MoSeS [P-3m1]
functional: rev-vdW-DF2
mean atomic volume: 19.4 Å3/atom